Q: What does r²SCAN+rVV10 shifted to the HSE06 gap give for AcBrCl$_2$ (space group Pm, no. 6)?
A: The refractive index at 589 nm (at 24° from a) is 1.90, the refractive index at 589 nm (at 53° from c) is 1.91 and the refractive index at 589 nm (along b) is 1.94.

Q: What does DFT-r2SCAN give for Al$_6$LaY (space group R3m, no. 160)?
A: The colour CIELAB (L*) is 83, the colour CIELAB (a*) is -1, the colour CIELAB (b*) is -2 and the colour CIELAB (C*) is 2.